Computed values

A Bi antisite on the Cu site in emplectite BiCuS₂ (in the growth that favours it most) was studied in r²SCAN+rVV10 with HSE06 band edges (remark: further charges may be stable), where its midgap formation energy equals 1.59 eV.
Within r²SCAN with HSE06 band edges, Ga on Cu's site in Cu2Ga2SeS3 in C2 (in the growth that favours it most) (remark: further charges may be stable) is found to have a midgap formation energy of 1.54 eV.
the (110) monoclinic Pb₂Ti₃O₈ surface in C2/m (top layer O, then O and Pb, from the bulk band edges) was studied in r²SCAN+rVV10, where its valence band maximum below the vacuum level equals 5.12 eV.
Within hybrid DFT (HSE06), the (100) cubic Pb₃SnTe₄ surface in Pm3̄m (top layer Pb₂Te₂, then PbSnTe₂, from the bulk band edges) is found to have an EA of 3.48 eV.
Within r²SCAN+rVV10, LaMnC in P4/nmm is found to have an exfoliation energy of 82.9 meV Å⁻², an exfoliation energy E_exf of 161 meV/atom, a monolayer density of states at the Fermi level of 0.45 per eV per atom, a Φ_monolayer of 3.40 eV and a net magnetisation M of the isolated layer of 2.07 μB per formula unit.
Within DFT (r2SCAN), the (010) orthorhombic perovskite CaHfO₃ surface (top layer CaO, then O, from the bulk band edges) is found to have an EA of -0.13 eV.
Within r²SCAN with HSE06 band edges, a H interstitial defect in triclinic BaZnP₂O₇ in P1̄ (in the growth that favours it most) is found to have a midgap formation energy of 1.24 eV.
the (100) monoclinic GeAsTe₃ surface in P2₁/m (top layer a half-occupied layer of Ge, then Te) was studied in r²SCAN+rVV10, where its surface energy averaged over both terminations equals 0.35 J m-2 and its mean direction-averaged surface stress (tensile positive) equals 0.3 N/m.
Within DD-RSH-CAM, an Al substitutional on Mg in orthorhombic SrMgSi in Pnma is found to have a (0/1+) thermodynamic transition level above the valence band edge of 0.27 eV and a (0/1+) thermodynamic transition level below the conduction band edge of 0.00 eV.
Within r²SCAN with HSE06 band edges, a C substitutional on Sb in half-Heusler ScPdSb (in the growth that favours it most) is found to have a defect formation energy at the valence band maximum (q = +1) of 5.06 eV, a defect formation energy at the valence band maximum (q = 0) of 4.42 eV and a defect formation energy at the valence band maximum (q = -1) of 4.44 eV.
A Ca vacancy in rhombohedral Ba₂CaC₆O₆N₆ in R3̄ was studied in r²SCAN with HSE06 band edges (remark: further charges may be stable), where its zero-phonon line (ZPL) for electron capture at q = -1 equals 4.27 eV, its reorganisation energy λ for electron capture by a centre of charge -1 equals 1.31 eV, its average vibrational quantum for electron capture by a centre of charge -1 equals 111 meV, its classical energy barrier to non-radiative electron capture by the defect in charge state -1 equals 1.68 eV, its photoluminescence peak energy for radiative recombination of a conduction-band electron with the defect in charge state -1 equals 2.96 eV and its emission FWHM at 300 K for electron capture in charge state -1 equals 0.91 eV.
Within r²SCAN with HSE06 band edges, a N substitutional on O in ordered inverse spinel Mg₂TiO₄ (site 8d at 0.26 0.48 0.98) (remark: further charges may be stable) is found to have a number of singly occupied orbitals in the +3 charge state of 0.00, a number of singly occupied orbitals in the +2 charge state of 1, a number of singly occupied orbitals in the 0 charge state of 1 and a number of singly occupied orbitals in the -1 charge state of 0.00.